When the reaction O-Mg(EtCp)* + O3 → O-Mg(EtCpO3)* (oxidant's insertion; following O-H* + Mg(EtCp)2 → O-Mg(EtCp)* + EtCpH; the grafted Mg is bonded to one O and one OH of the surface) on α-cristobalite SiO2(101) with 4.9 single silanols per nm² (1.63 nm² cell) is calculated with r2SCAN+rVV10 (remark: not checked against measurements; one determinant describes ozone poorly), the activation barrier relative to the adsorbed state is 0.38 eV, the energy of the transition state above the separated reactants is -0.19 eV and the reverse activation energy is 1.03 eV.